First-principles data

| formula | symmetry | case | method | remark | formation enthalpy [eV] |
|---|---|---|---|---|---|
| Sc<sub>4</sub>BiSb<sub>2</sub> | I-42d | neutral interstitial Sc (Sc<sub>i</sub>), 28-atom cell, from the pure elements | HSE06 | doubtful: it includes the strain energy of another functional's geometry | 2.97 |
| NpAl<sub>2</sub> | Fd-3m | neutral antisite Np on the Al sublattice (Np<sub>Al</sub>), 24-atom cell, Np-rich | MACE-MPA-0 (machine-learned potential) | - | 1.39 |
| TiNbO<sub>4</sub> | Cm | neutral Nb vacancy (V<sub>Nb</sub>) (site 2 of 3), 36-atom cell, from the pure elements | r2SCAN | - | 2.29 |
| Ti<sub>12</sub>InSn<sub>3</sub> | Pmmm | neutral Ti vacancy (V<sub>Ti</sub>) (site 4 of 5), 32-atom cell, from the pure elements | HSE06 | doubtful: it includes the strain energy of another functional's geometry | 1.55 |
| CoPtNi<sub>6</sub> | P4/mmm | neutral antisite Pt on the Ni sublattice (Pt<sub>Ni</sub>) (next to 4 Co and 8 Ni), 32-atom cell, from the pure elements | PET-OMat-S (machine-learned potential) | - | -0.25 |
| V<sub>2</sub>MoB<sub>6</sub> | P6/mmm | neutral Mo vacancy (Vac<sub>Mo</sub>), 54-atom cell, from the pure elements | SevenNet-l3i5 (machine-learned potential) | - | 0.78 |
| TaNb12Sb3 | Pmmm | neutral Nb vacancy (site 1 of 5), 32-atom cell, from the pure elements | N12 | doubtful: it includes the strain energy of another functional's geometry | 3.80 |
| Sr<sub>2</sub>Au | I4/mcm | neutral antisite Sr on the Au sublattice (Sr<sub>Au</sub>), 24-atom cell, Au-rich | r²SCAN+D4 | - | 3.70 |
| ScRh<sub>3</sub>C | Pm-3m | neutral O at an interstitial site (O<sub>i</sub>), 35-atom cell, from the pure elements | r2SCAN | - | -1.37 |
| tantalum monocarbide | I4/mmm | neutral Ta vacancy (V<sub>Ta</sub>), under -1.6% of biaxial strain in the (001) plane, 32-atom cell, C-rich | r²SCAN+rVV10 | doubtful: it includes the strain energy of another functional's geometry | 2.30 |
| Mo2SSeTe2 | - | neutral Mo vacancy (next to 1 S, 2 Se and 3 Te) in a sheet, 36-atom cell, from the pure elements | SevenNet-l3i5+D3(BJ) (machine-learned potential) | - | 2.35 |
| Pt<sub>2</sub>Cu<sub>3</sub> | C2/m | neutral B at an interstitial site (B<sub>i</sub>), 30-atom cell, Pt-rich | PBEsol | - | 0.60 |